Calculated properties

Task: estimate the r2SCAN+U result for the (10-10) surface of alpha-quartz BeF2 (P3121).
Answer: surface formation energy 0.92 J/m2

Task: estimate the r²SCAN result for the (001) surface of orthorhombic Hf4GaC2 (Cmcm).
Answer: surface formation energy 2.17 J/m2

Task: estimate the r²SCAN result for the (001) surface of Ca2Ni2Zn (Immm) (no spin).
Answer: surface formation energy 0.76 J/m2

Q: What does r²SCAN give for the (211) surface of tetragonal K2AlHF4 (P4/mmm)?
A: The surface formation energy is 0.37 J/m2.

Task: estimate the r2SCAN+rVV10 result for the (221) surface of orthorhombic Fe5Ir3 (Cmmm).
Answer: surface formation energy 2.81 J/m2

Q: What does r²SCAN give for the (111) surface of AuCu3-type YbSn3?
A: The surface formation energy is 0.53 J/m2.

Q: What does r²SCAN give for the (210) surface of NbOsB (Pbam)?
A: The surface formation energy is 3.40 J/m2.

Task: estimate the r²SCAN result for the (001) surface of tetragonal CaCu2SiSe4 (I-42m).
Answer: surface formation energy 0.26 J/m2

Task: estimate the r²SCAN result for the (100) surface of orthorhombic MgZn2Te3 (Imm2).
Answer: surface formation energy 0.33 J/m2

Task: estimate the r²SCAN result for the (101) surface of tetragonal AgCd2AlS4 (I-42m).
Answer: surface formation energy 0.50 J/m2

Task: estimate the r²SCAN result for the (11-20) surface of trigonal SrAlGeF (P3m1).
Answer: surface formation energy 0.87 J/m2

Q: What does r²SCAN give for the (211) surface of tetragonal Fe2BiO (I41/amd) (remark: perhaps lowered by a distortion)?
A: The surface formation energy is 0.42 J/m2.